1. AuCu (space group R-3m), Pt substituting for Au, 1 in 16: HSE06 density of states within about 0.4 eV of the Fermi energy 0.250 states/eV per atom
2. MnFeCo2Ni4 (space group C2/m), Ti substituting for Mn, 1 in 4: PBEsol density of states within about 0.4 eV of the Fermi energy 1.076 states/eV per atom, spin polarization near the Fermi level -16.32 %, net spin magnetization integrated over the cell 38.18 μB, maximum local spin moment 2.873 μB
3. IrPt5Pd4Si5 (space group C2), close pair: OFR2 density of states within about 0.4 eV of the Fermi energy 0.332 states/eV per atom
4. Ag4Al3 (space group R3, rhombohedral): r2SCAN density of states within about 0.4 eV of the Fermi energy 0.288 states/eV per atom